{"compound": "amorphous InZnO_x (In/Zn = 1/2)", "system": "O atom (neighbours Zn at 1.93 Å (which has 4 O), Zn at 2.00 Å (3 O), In at 2.15 Å (5 O), Zn at 2.45 Å (6 O); 2.92 Å from the defect) at interstitial H (charge -1; as H on metal; nearest metals Zn at 1.6 Å, Zn at 1.8 Å, Zn at 2.5 Å, In at 2.9 Å and Zn at 3.3 Å)", "method": "LAK on r2SCAN geometries", "remark": "such values missed their lab check; a learned potential made the glass; usually not the lowest form at this charge", "¹⁷O QCC (C_Q) [MHz]": 2.54, "η (EFG)": 0.32}
{"compound": "amorphous InGaO_x (In/Ga = 3/1)", "system": "O atom (bonded to 2 In and 1 Ga at 1.80 to 2.34 Å), defect-free, quenched sample 5", "method": "r2SCAN with semicore states", "remark": "such values missed their lab check; a learned potential made the glass; the sign means little, as η is near 1", "¹⁷O QCC (C_Q) [MHz]": 3.45}
{"compound": "amorphous InGaO_x (In/Ga = 1/1)", "system": "O atom (of a hydroxyl; neighbours Ga at 2.15 Å (which has 5 O), In at 2.16 Å (5 O), In at 2.35 Å (6 O); H at 0.979 Å; 0.98 Å from the defect) at interstitial H (charge +1; as a hydroxyl; nearest metals Ga at 2.5 Å, In at 2.6 Å, In at 2.9 Å, Ga at 3.1 Å and Ga at 3.2 Å)", "method": "DFT-r2SCAN", "remark": "such values missed their lab check; a learned potential made the glass", "¹⁷O QCC (C_Q) [MHz]": -5.94, "η (EFG)": 0.80}
{"compound": "amorphous In-Zn oxide (In:Zn = 1:1)", "system": "O atom (bonded to 2 In and 1 Zn; 3.63 Å from the defect) at an O vacancy holding one H (charge +1; as H on metal; the missing O was bonded to 3 In; nearest metals In at 1.9 Å, In at 2.3 Å, In at 2.6 Å, Zn at 3.3 Å and Zn at 3.3 Å)", "method": "DFT-r2SCAN", "remark": "such values missed their lab check; a learned potential made the glass; includes a lasting rearrangement of the glass", "¹⁷O QCC (C_Q) [MHz]": 3.58, "η (EFG)": 0.13}
{"compound": "amorphous GaZnO_x (Ga/Zn = 5/1)", "system": "O atom (bonded to 3 Ga and 1 Zn at 1.87 to 2.06 Å), defect-free, quenched sample 5", "method": "LAK on r2SCAN geometries", "remark": "such values missed their lab check; a learned potential made the glass", "¹⁷O QCC (C_Q) [MHz]": -2.58}
{"compound": "amorphous GaZnO_x (Ga/Zn = 1/5)", "system": "O atom (bonded to 4 Zn; 3.41 Å from the defect) at an O vacancy holding one H (charge +1; as H on metal; the missing O was bonded to 1 Ga and 3 Zn; nearest metals Zn at 1.7 Å, Zn at 2.1 Å, Zn at 2.2 Å, Ga at 3.0 Å and Zn at 3.4 Å)", "method": "LAK on r2SCAN geometries", "remark": "such values missed their lab check; a learned potential made the glass", "¹⁷O QCC (C_Q) [MHz]": -1.47}
{"compound": "amorphous InGaO_x (In/Ga = 1/2)", "system": "O atom (bonded to 2 In and 2 Ga; 3.10 Å from the defect) at interstitial H (charge -1; as a hydroxyl; nearest metals Ga at 2.4 Å, Ga at 2.4 Å, Ga at 2.5 Å, In at 2.6 Å and Ga at 3.1 Å)", "method": "LAK on r2SCAN geometries", "remark": "such values missed their lab check; a learned potential made the glass; metals trap two of the electrons, and in HSE06 such forms are almost never as stable as charge +1; includes a lasting rearrangement of the glass; the sign means little, as η is near 1", "¹⁷O QCC (C_Q) [MHz]": 3.19}
{"compound": "a-InGaZnO (In:Ga:Zn = 1:4:1)", "system": "O atom (bonded to 1 In, 1 Ga and 1 Zn; to 1 In, 1 Ga and 2 Zn without the defect; 1.99 Å from the defect) at an O vacancy (charge +2; the missing O was bonded to 1 In and 3 Ga; nearest metals Ga at 2.1 Å, Ga at 2.2 Å, Ga at 2.3 Å, In at 2.5 Å and Ga at 3.1 Å)", "method": "LAK on r2SCAN geometries", "remark": "such values missed their lab check; a learned potential made the glass; includes a lasting rearrangement of the glass", "¹⁷O QCC (C_Q) [MHz]": 4.90}
{"compound": "a-InGaZnO (In:Ga:Zn = 5:1:6)", "system": "O atom (bonded to 3 In and 1 Ga; 3.58 Å from the defect) at interstitial H (charge +1; as a hydroxyl; nearest metals In at 2.6 Å, Zn at 2.7 Å, In at 2.8 Å, In at 2.8 Å and Ga at 2.9 Å)", "method": "LAK on r2SCAN geometries", "remark": "such values missed their lab check; a learned potential made the glass", "¹⁷O QCC (C_Q) [MHz]": 3.26}
{"compound": "amorphous In2O3", "system": "O atom (bonded to 3 In at 2.04 to 2.09 Å), defect-free, quenched sample 5", "method": "LAK on r2SCAN geometries", "remark": "such values missed their lab check; a learned potential made the glass", "¹⁷O QCC (C_Q) [MHz]": 4.62}
{"compound": "amorphous InZnO_x (In/Zn = 1/3)", "system": "O atom (bonded to 1 In and 3 Zn; 3.48 Å from the defect) at an O vacancy holding one H (charge -1; as H on metal; the missing O was bonded to 3 In and 1 Zn; nearest metals In at 1.6 Å, In at 2.0 Å, Zn at 2.3 Å, In at 2.7 Å and In at 3.6 Å)", "method": "DFT-r2SCAN", "remark": "such values missed their lab check; a learned potential made the glass; it may ionize in a larger cell; metals trap two of the electrons, and in HSE06 such forms are almost never as stable as charge +1", "¹⁷O QCC (C_Q) [MHz]": 3.88, "η (EFG)": 0.59}
{"compound": "a-InGaZnO (In:Ga:Zn = 10:1:1)", "system": "O atom (bonded to 2 In and 1 Ga; 2.51 Å from the defect) at interstitial H (charge -1; as H on metal; nearest metals In at 1.8 Å, Ga at 2.3 Å, In at 2.9 Å, In at 2.9 Å and In at 3.7 Å)", "method": "LAK on r2SCAN geometries", "remark": "such values missed their lab check; a learned potential made the glass; usually not the lowest form at this charge", "¹⁷O QCC (C_Q) [MHz]": 4.67}
{"compound": "a-InGaZnO (In:Ga:Zn = 4:2:3)", "system": "O atom (bonded to 1 In and 3 Zn; 3.17 Å from the defect) at an O vacancy (charge 0; the missing O was bonded to 1 In, 1 Ga and 1 Zn; nearest metals Ga at 1.7 Å, Zn at 1.9 Å, In at 2.4 Å, Zn at 3.0 Å and Zn at 3.5 Å)", "method": "HSE06 on r2SCAN geometries", "remark": "such values missed their lab check; a learned potential made the glass", "¹⁷O QCC (C_Q) [MHz]": -1.61}
{"compound": "a-InGaZnO (In:Ga:Zn = 2:1:3)", "system": "O atom (bonded to 3 In and 1 Ga; 2.60 Å from the defect) at an O vacancy holding one H (charge -1; as H on metal; the missing O was bonded to 3 In; nearest metals In at 2.1 Å, In at 2.6 Å, In at 2.6 Å, Ga at 2.6 Å and Ga at 3.1 Å)", "method": "LAK on r2SCAN geometries", "remark": "such values missed their lab check; a learned potential made the glass; the structure isn't a minimum in HSE06; it may ionize in a larger cell; metals trap two of the electrons, and in HSE06 such forms are almost never as stable as charge +1", "¹⁷O QCC (C_Q) [MHz]": 2.56}
{"compound": "low-density non-crystalline InGaZnO₄ (mass density 4.75 g/cm³)", "system": "O atom (bonded to 1 In and 2 Ga; 3.92 Å from the defect) at an O vacancy with one H 3.0 Å away (charge -1; as H on metal; the missing O was bonded to 2 In and 1 Zn; the metals nearest to the vacant site are In at 1.4 Å, In at 2.4 Å, Zn at 2.6 Å, Ga at 3.1 Å and In at 3.7 Å)", "method": "LAK on r2SCAN geometries", "remark": "such values missed their lab check; a learned potential made the glass; metals trap two of the electrons, and in HSE06 such forms are almost never as stable as charge +1", "¹⁷O QCC (C_Q) [MHz]": 5.07}
{"compound": "a-InGaZnO (In:Ga:Zn = 3:2:1)", "system": "O atom (bonded to 3 In at 2.08 to 2.16 Å), defect-free, quenched sample 3", "method": "LAK on r2SCAN geometries", "remark": "such values missed their lab check; a learned potential made the glass", "¹⁷O QCC (C_Q) [MHz]": 4.60}
{"compound": "amorphous InZnO_x (In/Zn = 5/1)", "system": "O atom (bonded to 4 In; 3.43 Å from the defect) at interstitial H (charge -1; as a hydroxyl; nearest metals Zn at 2.2 Å, In at 2.3 Å, In at 2.6 Å, In at 2.8 Å and In at 3.4 Å)", "method": "LAK on r2SCAN geometries", "remark": "such values missed their lab check; a learned potential made the glass; it may ionize in a larger cell; metals trap two of the electrons, and in HSE06 such forms are almost never as stable as charge +1; the sign means little, as η is near 1", "¹⁷O QCC (C_Q) [MHz]": 1.39}
{"compound": "amorphous In-Ga-Zn oxide (In:Ga:Zn = 1:1:2)", "system": "O atom (bonded to 2 Ga and 1 Zn; 3.24 Å from the defect) at an O vacancy (charge 0; the missing O was bonded to 2 Ga and 1 Zn; nearest metals Ga at 1.5 Å, Ga at 1.7 Å, Zn at 2.0 Å, Zn at 3.5 Å and Ga at 3.6 Å)", "method": "LAK on r2SCAN geometries", "remark": "such values missed their lab check; a learned potential made the glass", "¹⁷O QCC (C_Q) [MHz]": 4.52}
{"compound": "amorphous InZnO_x (In/Zn = 1/5)", "system": "O atom (bonded to 1 In and 4 Zn; to 4 Zn without the defect; 3.46 Å from the defect) at interstitial H (charge +1; as a hydroxyl; nearest metals Zn at 2.3 Å, Zn at 2.3 Å, Zn at 2.6 Å, Zn at 2.6 Å and Zn at 2.7 Å)", "method": "LAK on r2SCAN geometries", "remark": "such values missed their lab check; a learned potential made the glass; the sign means little, as η is near 1", "¹⁷O QCC (C_Q) [MHz]": 0.97}
{"compound": "amorphous GaZnO_x (Ga/Zn = 1/1)", "system": "O atom (bonded to 3 Ga at 1.86 to 2.09 Å), defect-free, quenched sample 7", "method": "LAK on r2SCAN geometries", "remark": "such values missed their lab check; a learned potential made the glass; the sign means little, as η is near 1", "¹⁷O QCC (C_Q) [MHz]": -3.82}
{"compound": "amorphous GaZnO_x (Ga/Zn = 1/2)", "system": "O atom (bonded to 3 Zn; 3.20 Å from the defect) at an O vacancy holding one H (charge -1; as H on metal; the missing O was bonded to 1 Ga and 3 Zn; nearest metals Zn at 1.7 Å, Ga at 1.9 Å, Zn at 1.9 Å, Zn at 2.0 Å and Zn at 3.5 Å)", "method": "HSE06 on r2SCAN geometries", "remark": "such values missed their lab check; a learned potential made the glass; it may ionize in a larger cell; metals trap two of the electrons, and in HSE06 such forms are almost never as stable as charge +1", "¹⁷O QCC (C_Q) [MHz]": 4.50}
{"compound": "amorphous In-Zn oxide (In:Zn = 2:1)", "system": "O atom (bonded to 4 In; 2.73 Å from the defect) at an O vacancy holding one H (charge +1; as H on metal; the missing O was bonded to 3 In and 1 Zn; nearest metals In at 2.1 Å, In at 2.2 Å, In at 2.5 Å, Zn at 2.7 Å and In at 3.6 Å)", "method": "LAK on r2SCAN geometries", "remark": "such values missed their lab check; a learned potential made the glass; includes a lasting rearrangement of the glass", "¹⁷O QCC (C_Q) [MHz]": -2.00}
{"compound": "a-InGaZnO (In:Ga:Zn = 3:1:1)", "system": "O atom (bonded to 2 In and 1 Ga at 1.82 to 2.13 Å), defect-free, quenched sample 6", "method": "LAK on r2SCAN geometries", "remark": "such values missed their lab check; a learned potential made the glass", "¹⁷O QCC (C_Q) [MHz]": 5.52}
{"compound": "a-InGaZnO (In:Ga:Zn = 1:2:1)", "system": "O atom (neighbours Ga at 1.89 Å (which has 4 O), Ga at 1.92 Å (3 O), Ga at 1.98 Å (5 O); 2.08 Å from the defect) at an O vacancy with one H 2.4 Å away (charge -1; as H on metal; the missing O was bonded to 3 Ga; the metals nearest to the vacant site are Ga at 1.4 Å, Zn at 2.0 Å, Ga at 2.3 Å, Zn at 3.0 Å and Ga at 3.2 Å)", "method": "LAK on r2SCAN geometries", "remark": "such values missed their lab check; a learned potential made the glass; metals trap two of the electrons, and in HSE06 such forms are almost never as stable as charge +1", "¹⁷O QCC (C_Q) [MHz]": 5.08, "η (EFG)": 0.55}